Compound & Symmetry & Case & Theory & Remark & Result \\
\hline
As$_5$Ga$_6$InSb$_2$ & Imm2, #44 & +2% isotropic strain within the (001) plane & GGA-PBEsol & - & strain energy 5.698 meV/atom; mean in-plane stress σ$_∥$ (positive = tensile) 1.777 GPa \\
NbCoGa2 & P4/mmm & - & r²SCAN & - & ρ$_{calc}$ 8.663 g/cm^3; mean nearest-neighbour distance 2.558 angstrom; a-axis lattice constant 2.891 angstrom; unit-cell parameter c 6.678 angstrom; average of the 12 shortest interatomic distances from the Nb site 2.851 angstrom \\
Ca2TaNbO7 & Cm & - & DFT-LDA & doubtful: it includes the strain energy of another functional's geometry & enthalpy of formation -3.30 eV per atom \\
AgPdSn & Imm2, #44 & - & HSE & - & calculated E$_g$ 0.00 eV \\